{"formula": "Ni4O5Zn", "sg": "R-3m", "xc": "r²SCAN+U", "volume per atom [A^3/atom]": 10.0}
{"formula": "(100) Ba2NbO6Tl surface", "sg": "Fm-3m", "xc": "DFT (r2SCAN)", "surface energy [J/m^2]": 1.02}
{"formula": "FeNbO8Ti2", "sg": "C2/m", "xc": "r²SCAN+U", "remark": "without LO-TO splitting", "ω_max(Γ) [1/cm]": 830}
{"formula": "AgSe2Y", "sg": "P3m1", "case": "temperature: 900, bands: hse06, carriers: holes, doping: 19", "xc": "perturbation theory (r²SCAN)", "ε_inf specified in the AMSET settings": 7.0}
{"formula": "AcAl2N3", "sg": "Cmc2_1", "xc": "DFT (r2SCAN)", "E_f [eV per atom]": -1.51}
{"formula": "lithium digermanate (Li2Ge2O5)", "sg": "Imm2", "xc": "DFT (r2SCAN)", "modulus of elasticity in shear [GPa]": 34, "E [GPa]": 86}
{"formula": "MgWO4", "sg": "P-1", "experimental value": "MgWO4 (P2/c): formation enthalpy -1518.3 kJ/mol (298 K, drop solution calorimetry)", "xc": "r²SCANh", "E_f [eV per atom]": -2.60}
{"formula": "Ir9Lu2MgSc6", "sg": "R-3", "xc": "DFT (r2SCAN)", "incompressibility [GPa]": 172}